formula; symmetry; theory; electronic density of states near the Fermi level (within about 0.4 eV) [states/eV per atom]
CuSbSnS₄; Imma; PBEsol; 0.259